Formula  Space group  Theory  Rigidity modulus [GPa]  E-modulus [GPa]
Sc2RhGa  P4/mmm  r2SCAN+rVV10  45  120
Ag2InGaO4  P2/m  r2SCAN+rVV10  38  105
12R-Ba4CeMn3O12  -  r2SCAN  47  126
SrZnB2O5  C2  r2SCAN  31  81
Pd8TlTe2  C2/m  r2SCAN  28  77
Y2GeO2  I4/mmm  r2SCAN+rVV10  34  88
Ba8Ta7MoO16N8  P4mm  r2SCAN  85  209
HfNiBi  F-43m  r2SCAN+rVV10  42  113